Compound; Symmetry; Functional; Result; experiment
Cu2MoSe4; I-42m; r²SCAN+rVV10; "mass density 5.51 g cm⁻³; formation energy ΔEcp relative to the most competing phases 37 meV/atom; cohesive energy of the solid 3.98 eV per atom"; -
1T-ZrSe2; No. 164; rev-vdW-DF2; "mass density 5.48 g cm⁻³; formation energy ΔEcp relative to the most competing phases -90 meV/atom"; density = 5.47 g/cm³